Within DFT (r2SCAN), an O atom (bonded to 2 Ga and 1 Zn; 2.73 Å from the defect) at an O vacancy holding one H (charge -1; as H on metal; the missing O was bonded to 1 In, 1 Ga and 1 Zn; nearest metals In at 1.5 Å, Ga at 1.6 Å, Ga at 2.6 Å, Ga at 3.5 Å and Ga at 3.6 Å) in amorphous InGaZnO4 (remark: not checked against measurements; a learned potential made the glass; the structure isn't a minimum in HSE06; metals trap two of the electrons, and in HSE06 such forms are almost never as stable as charge +1; without the cell's charged background, about 0.2 eV higher per unit of positive charge; with the core hole its sign may differ) is found to have an initial-state O 1s core-level shift (CLS) from the mean O binding energy in the defect-free film of -0.38 eV and an initial-state O 1s core-level binding energy shift relative to the same atom in the defect-free structure of -0.66 eV.
Within DFT (r2SCAN), an O atom (neighbours Ga at 1.84 Å (which has 4 O), Ga at 1.86 Å (4 O), Zn at 1.99 Å (4 O); 2.53 Å from the defect) at an O vacancy holding one H (charge -1; as H on metal; the missing O was bonded to 3 Ga and 1 Zn; nearest metals Ga at 2.0 Å, Ga at 2.2 Å, Ga at 2.4 Å, Zn at 2.4 Å and Ga at 3.0 Å) in In-Ga-Zn oxide (amorphous, 1:3:2 metal atomic ratio) (remark: not checked against measurements; a learned potential made the glass; it may ionize in a larger cell; metals trap two of the electrons, and in HSE06 such forms are almost never as stable as charge +1; includes a lasting rearrangement of the glass; without the cell's charged background, about 0.2 eV higher per unit of positive charge; with the core hole its sign may differ) is found to have an initial-state O 1s core-level shift (CLS) from the mean O binding energy in the defect-free film of 0.48 eV and an initial-state O 1s core-level binding energy shift relative to the same atom in the defect-free structure of 0.63 eV.
An O atom (bonded to 2 In and 2 Zn; 3.80 Å from the defect) at an O vacancy (charge +2; the missing O was bonded to 3 In and 1 Zn; nearest metals Zn at 2.5 Å, In at 2.6 Å, In at 2.7 Å, In at 2.7 Å and In at 3.0 Å) in amorphous In-Zn-O with In:Zn = 5:1 was studied in DFT (r2SCAN) (remark: not checked against measurements; a learned potential made the glass; without the cell's charged background, about 0.2 eV higher per unit of positive charge; with the core hole its sign may differ), where its initial-state O 1s core-level shift (CLS) from the mean O binding energy in the defect-free film equals 0.45 eV and its initial-state O 1s core-level binding energy shift relative to the same atom in the defect-free structure equals 0.12 eV.
An O atom (bonded to 1 In and 2 Zn; 3.77 Å from the defect) at interstitial H (charge +1; as a hydroxyl; nearest metals Ga at 2.4 Å, Zn at 2.6 Å, In at 2.7 Å, Ga at 2.8 Å and In at 2.9 Å) in In-Ga-Zn oxide (amorphous, 2:2:1 metal atomic ratio) was studied in DFT (r2SCAN) (remark: not checked against measurements; a learned potential made the glass; without the cell's charged background, about 0.2 eV higher per unit of positive charge; with the core hole its sign may differ), where its initial-state O 1s core-level shift (CLS) from the mean O binding energy in the defect-free film equals -0.52 eV and its initial-state O 1s core-level binding energy shift relative to the same atom in the defect-free structure equals 0.11 eV.
Within DFT (r2SCAN), an O atom (bonded to 3 In and 1 Zn; 2.61 Å from the defect) at an O vacancy holding one H (charge +1; as H on metal; the missing O was bonded to 4 In; nearest metals In at 2.1 Å, In at 2.2 Å, In at 2.8 Å, Zn at 3.2 Å and In at 3.2 Å) in amorphous In-Zn-O with In:Zn = 1:1 (remark: not checked against measurements; a learned potential made the glass; includes a lasting rearrangement of the glass; without the cell's charged background, about 0.2 eV higher per unit of positive charge; with the core hole its sign may differ) is found to have an initial-state O 1s core-level shift (CLS) from the mean O binding energy in the defect-free film of 0.61 eV and an initial-state O 1s core-level binding energy shift relative to the same atom in the defect-free structure of 0.51 eV.
An O atom (bonded to 2 Ga and 2 Zn; to 2 Ga and 1 Zn without the defect; 3.73 Å from the defect) at interstitial H (charge +1; as a hydroxyl; nearest metals Zn at 2.5 Å, Zn at 2.5 Å, Zn at 2.5 Å, Zn at 2.9 Å and Ga at 2.9 Å) in amorphous Ga-Zn-O with Ga:Zn = 1:2 was studied in DFT (r2SCAN) (remark: not checked against measurements; a learned potential made the glass; without the cell's charged background, about 0.2 eV higher per unit of positive charge; with the core hole its sign may differ), where its initial-state O 1s core-level shift (CLS) from the mean O binding energy in the defect-free film equals 0.95 eV and its initial-state O 1s core-level binding energy shift relative to the same atom in the defect-free structure equals 0.67 eV.
Within DFT (r2SCAN), an O atom (bonded to 2 Ga and 1 Zn; 3.07 Å from the defect) at interstitial H (charge -1; as a hydroxyl; nearest metals Zn at 2.2 Å, Zn at 2.4 Å, Zn at 2.4 Å, Ga at 2.6 Å and In at 2.9 Å) in amorphous In-Ga-Zn oxide (In:Ga:Zn = 1:1:4) (remark: not checked against measurements; a learned potential made the glass; it may ionize in a larger cell; metals trap two of the electrons, and in HSE06 such forms are almost never as stable as charge +1; without the cell's charged background, about 0.2 eV higher per unit of positive charge; with the core hole its sign may differ) is found to have an initial-state O 1s core-level shift (CLS) from the mean O binding energy in the defect-free film of -0.05 eV and an initial-state O 1s core-level binding energy shift relative to the same atom in the defect-free structure of -0.15 eV.
Within DFT (r2SCAN), an O atom (bonded to 2 Ga and 1 Zn; 3.00 Å from the defect) at an O vacancy (charge +2; the missing O was bonded to 2 Ga and 2 Zn; nearest metals Ga at 1.8 Å, Zn at 2.3 Å, Zn at 2.6 Å, Ga at 2.6 Å and Zn at 3.0 Å) in amorphous Ga-Zn-O with Ga:Zn = 2:1 (remark: not checked against measurements; a learned potential made the glass; includes a lasting rearrangement of the glass; without the cell's charged background, about 0.2 eV higher per unit of positive charge; with the core hole its sign may differ) is found to have an initial-state O 1s core-level shift (CLS) from the mean O binding energy in the defect-free film of 0.67 eV and an initial-state O 1s core-level binding energy shift relative to the same atom in the defect-free structure of 0.19 eV.
An O atom (bonded to 1 In and 3 Zn; to 1 In and 2 Zn without the defect; 3.92 Å from the defect) at interstitial H (charge -1; as a hydroxyl; nearest metals In at 2.5 Å, In at 2.6 Å, Zn at 2.6 Å, Zn at 2.7 Å and In at 2.9 Å) in In-Ga-Zn oxide (amorphous, 5:1:6 metal atomic ratio) was studied in DFT (r2SCAN) (remark: not checked against measurements; a learned potential made the glass; it may ionize in a larger cell; metals trap two of the electrons, and in HSE06 such forms are almost never as stable as charge +1; includes a lasting rearrangement of the glass; without the cell's charged background, about 0.2 eV higher per unit of positive charge; with the core hole its sign may differ), where its initial-state O 1s core-level shift (CLS) from the mean O binding energy in the defect-free film equals -0.10 eV and its initial-state O 1s core-level binding energy shift relative to the same atom in the defect-free structure equals -0.16 eV.
An O atom (bonded to 3 In; 2.85 Å from the defect) at an O vacancy holding one H (charge -1; as H on metal; the missing O was bonded to 3 In; nearest metals In at 1.8 Å, In at 1.9 Å, In at 2.1 Å, Ga at 3.5 Å and In at 3.7 Å) in In-Ga-Zn oxide (amorphous, 3:1:1 metal atomic ratio) was studied in DFT (r2SCAN) (remark: not checked against measurements; a learned potential made the glass; it may ionize in a larger cell; metals trap two of the electrons, and in HSE06 such forms are almost never as stable as charge +1; without the cell's charged background, about 0.2 eV higher per unit of positive charge; with the core hole its sign may differ), where its initial-state O 1s core-level shift (CLS) from the mean O binding energy in the defect-free film equals -0.37 eV and its initial-state O 1s core-level binding energy shift relative to the same atom in the defect-free structure equals 0.07 eV.
Within DFT (r2SCAN), an O atom (bonded to 3 In and 1 Zn; 3.97 Å from the defect) at an O vacancy (charge +2; the missing O was bonded to 2 In, 1 Ga and 1 Zn; nearest metals Ga at 2.3 Å, In at 2.3 Å, In at 2.5 Å, Zn at 2.7 Å and In at 3.6 Å) in In-Ga-Zn oxide (amorphous, 4:1:1 metal atomic ratio) (remark: not checked against measurements; a learned potential made the glass; includes a lasting rearrangement of the glass; without the cell's charged background, about 0.2 eV higher per unit of positive charge; with the core hole its sign may differ) is found to have an initial-state O 1s core-level shift (CLS) from the mean O binding energy in the defect-free film of 0.13 eV and an initial-state O 1s core-level binding energy shift relative to the same atom in the defect-free structure of 0.17 eV.
Within DFT (r2SCAN), an O atom (bonded to 2 In, 1 Ga and 1 Zn; 2.71 Å from the defect) at an O vacancy (charge +2; the missing O was bonded to 3 In; nearest metals In at 2.2 Å, In at 2.5 Å, Ga at 2.7 Å, Zn at 2.7 Å and Zn at 2.8 Å) in In-Ga-Zn oxide (amorphous, 2:1:1 metal atomic ratio) (remark: not checked against measurements; a learned potential made the glass; includes a lasting rearrangement of the glass; without the cell's charged background, about 0.2 eV higher per unit of positive charge; with the core hole its sign may differ) is found to have an initial-state O 1s core-level shift (CLS) from the mean O binding energy in the defect-free film of 0.11 eV and an initial-state O 1s core-level binding energy shift relative to the same atom in the defect-free structure of 0.34 eV.
Within DFT (r2SCAN), an O atom (bonded to 3 In and 1 Ga; 3.14 Å from the defect) at interstitial H (charge +1; as a hydroxyl; nearest metals In at 2.5 Å, In at 2.7 Å, In at 2.7 Å, In at 2.9 Å and Ga at 2.9 Å) in In-Ga-Zn oxide (amorphous, 3:2:1 metal atomic ratio) (remark: not checked against measurements; a learned potential made the glass; without the cell's charged background, about 0.2 eV higher per unit of positive charge; with the core hole its sign may differ) is found to have an initial-state O 1s core-level shift (CLS) from the mean O binding energy in the defect-free film of -0.28 eV and an initial-state O 1s core-level binding energy shift relative to the same atom in the defect-free structure of 0.02 eV.
An O atom (bonded to 4 Zn; 3.07 Å from the defect) at interstitial H (charge -1; as a hydroxyl; nearest metals In at 2.6 Å, Zn at 2.7 Å, In at 2.8 Å, Zn at 2.8 Å and Zn at 2.9 Å) in amorphous In-Zn oxide (In:Zn = 1:2) was studied in DFT (r2SCAN) (remark: not checked against measurements; a learned potential made the glass; metals trap two of the electrons, and in HSE06 such forms are almost never as stable as charge +1; includes a lasting rearrangement of the glass; without the cell's charged background, about 0.2 eV higher per unit of positive charge; with the core hole its sign may differ), where its initial-state O 1s core-level shift (CLS) from the mean O binding energy in the defect-free film equals -0.56 eV and its initial-state O 1s core-level binding energy shift relative to the same atom in the defect-free structure equals 0.01 eV.
An O atom (bonded to 4 In; 3.68 Å from the defect) at an O vacancy (charge 0; the missing O was bonded to 3 In; nearest metals In at 1.8 Å, In at 2.2 Å, In at 2.3 Å, In at 2.8 Å and Ga at 3.8 Å) in amorphous In-Ga oxide (In:Ga = 3:1) was studied in DFT (r2SCAN) (remark: not checked against measurements; a learned potential made the glass; with the core hole its sign may differ), where its initial-state O 1s core-level shift (CLS) from the mean O binding energy in the defect-free film equals 0.27 eV and its initial-state O 1s core-level binding energy shift relative to the same atom in the defect-free structure equals 0.08 eV.
An O atom (neighbours Zn at 1.98 Å (which has 4 O), In at 2.15 Å (6 O), In at 2.20 Å (6 O); 2.67 Å from the defect) at interstitial H (charge -1; as H on metal; nearest metals Zn at 1.7 Å, In at 1.8 Å, Zn at 2.6 Å, Zn at 3.1 Å and Ga at 3.2 Å) in In-Ga-Zn oxide (amorphous, 5:1:3 metal atomic ratio) was studied in DFT (r2SCAN) (remark: not checked against measurements; a learned potential made the glass; usually not the lowest form at this charge; without the cell's charged background, about 0.2 eV higher per unit of positive charge; with the core hole its sign may differ), where its initial-state O 1s core-level shift (CLS) from the mean O binding energy in the defect-free film equals -0.46 eV and its initial-state O 1s core-level binding energy shift relative to the same atom in the defect-free structure equals -0.79 eV.
An O atom (bonded to 1 In and 2 Zn; 3.50 Å from the defect) at interstitial H (charge -1; as H on metal; nearest metals Zn at 1.7 Å, In at 2.0 Å, Zn at 2.5 Å, Ga at 3.1 Å and Zn at 3.1 Å) in In-Ga-Zn oxide (amorphous, 1:1:2 metal atomic ratio) was studied in DFT (r2SCAN) (remark: not checked against measurements; a learned potential made the glass; usually not the lowest form at this charge; without the cell's charged background, about 0.2 eV higher per unit of positive charge; with the core hole its sign may differ), where its initial-state O 1s core-level shift (CLS) from the mean O binding energy in the defect-free film equals -0.24 eV and its initial-state O 1s core-level binding energy shift relative to the same atom in the defect-free structure equals -0.03 eV.
Within DFT (r2SCAN), an O atom (bonded to 4 Zn; 3.13 Å from the defect) at an O vacancy (charge +2; the missing O was bonded to 4 Zn; nearest metals Zn at 1.9 Å, Zn at 2.0 Å, Zn at 2.1 Å, Zn at 2.5 Å and Zn at 2.9 Å) in amorphous In-Zn oxide (In:Zn = 1:5) (remark: not checked against measurements; a learned potential made the glass; without the cell's charged background, about 0.2 eV higher per unit of positive charge; with the core hole its sign may differ) is found to have an initial-state O 1s core-level shift (CLS) from the mean O binding energy in the defect-free film of 0.20 eV and an initial-state O 1s core-level binding energy shift relative to the same atom in the defect-free structure of 0.10 eV.
Within DFT (r2SCAN), an O vacancy holding one H (charge -1; with two electrons trapped on metals) in amorphous Ga2O3 (remark: not checked against measurements; a learned potential made the glass; without the cell's charged background, about 0.2 eV higher per unit of positive charge; with the core hole its sign may differ; some sites include a lasting rearrangement of the glass; most sites are probably less stable than at charge +1) is found to have an initial-state O 1s binding energy shift (averaged over O atoms within 4 Å of the defect, relative to the same atoms in the defect-free structure, mean of 12 sites) of -0.07 eV, a lowest of 12 per-site averages of the initial-state O 1s XPS binding energy shift for oxygen within 4 Å of the defect, with respect to the same atoms in its absence of -0.26 eV and an initial-state O 1s binding energy shift (averaged over O atoms within 4 Å of the defect, relative to the same atoms in the defect-free structure, maximum of 12 sites) of 0.27 eV.
Within DFT (r2SCAN), an O atom (neighbours Zn at 1.97 Å (which has 4 O), In at 2.16 Å (7 O), In at 2.18 Å (5 O), In at 2.21 Å (5 O); 2.51 Å from the defect) at interstitial H (charge -1; as H on metal; nearest metals In at 1.9 Å, In at 1.9 Å, In at 3.0 Å, In at 3.1 Å and In at 3.4 Å) in amorphous In-Zn-O with In:Zn = 2:1 (remark: not checked against measurements; a learned potential made the glass; the structure isn't a minimum in HSE06; usually not the lowest form at this charge; without the cell's charged background, about 0.2 eV higher per unit of positive charge; with the core hole its sign may differ) is found to have an initial-state O 1s core-level shift (CLS) from the mean O binding energy in the defect-free film of -0.57 eV and an initial-state O 1s core-level binding energy shift relative to the same atom in the defect-free structure of -0.65 eV.
An O atom (bonded to 2 In, 1 Ga and 1 Zn; 3.32 Å from the defect) at an O vacancy (charge +2; the missing O was bonded to 1 In and 2 Ga; nearest metals Ga at 2.6 Å, In at 2.7 Å, Ga at 2.8 Å, Zn at 3.3 Å and Ga at 3.3 Å) in amorphous In-Ga-Zn oxide (In:Ga:Zn = 2:1:2) was studied in DFT (r2SCAN) (remark: not checked against measurements; a learned potential made the glass; without the cell's charged background, about 0.2 eV higher per unit of positive charge; with the core hole its sign may differ), where its initial-state O 1s core-level shift (CLS) from the mean O binding energy in the defect-free film equals 0.37 eV and its initial-state O 1s core-level binding energy shift relative to the same atom in the defect-free structure equals -0.03 eV.
An O atom (bonded to 2 In and 2 Ga; 3.29 Å from the defect) at an O vacancy holding one H (charge -1; as H on metal; the missing O was bonded to 3 In and 1 Ga; nearest metals Ga at 1.7 Å, In at 1.8 Å, In at 2.5 Å, Ga at 3.6 Å and Ga at 3.7 Å) in amorphous In-Ga-O with In:Ga = 1:1 was studied in DFT (r2SCAN) (remark: not checked against measurements; a learned potential made the glass; metals trap two of the electrons, and in HSE06 such forms are almost never as stable as charge +1; without the cell's charged background, about 0.2 eV higher per unit of positive charge; with the core hole its sign may differ), where its initial-state O 1s core-level shift (CLS) from the mean O binding energy in the defect-free film equals 0.47 eV and its initial-state O 1s core-level binding energy shift relative to the same atom in the defect-free structure equals 0.05 eV.
An O atom (bonded to 2 In and 1 Ga; 3.79 Å from the defect) at interstitial H (charge -1; as a hydroxyl; nearest metals Zn at 2.3 Å, Ga at 2.4 Å, In at 2.6 Å, In at 2.6 Å and In at 2.9 Å) in In-Ga-Zn oxide (amorphous, 10:1:1 metal atomic ratio) was studied in DFT (r2SCAN) (remark: not checked against measurements; a learned potential made the glass; it may ionize in a larger cell; metals trap two of the electrons, and in HSE06 such forms are almost never as stable as charge +1; includes a lasting rearrangement of the glass; without the cell's charged background, about 0.2 eV higher per unit of positive charge; with the core hole its sign may differ), where its initial-state O 1s core-level shift (CLS) from the mean O binding energy in the defect-free film equals 0.27 eV and its initial-state O 1s core-level binding energy shift relative to the same atom in the defect-free structure equals -0.04 eV.
An O atom (bonded to 2 In and 1 Ga; to 2 In and 2 Ga without the defect; 2.93 Å from the defect) at an O vacancy (charge 0; the missing O was bonded to 4 Ga; nearest metals Ga at 1.3 Å, Ga at 1.6 Å, Ga at 2.3 Å, Ga at 2.3 Å and Ga at 3.4 Å) in amorphous In-Ga oxide (In:Ga = 1:5) was studied in DFT (r2SCAN) (remark: not checked against measurements; a learned potential made the glass; with the core hole its sign may differ), where its initial-state O 1s core-level shift (CLS) from the mean O binding energy in the defect-free film equals -0.30 eV and its initial-state O 1s core-level binding energy shift relative to the same atom in the defect-free structure equals 0.13 eV.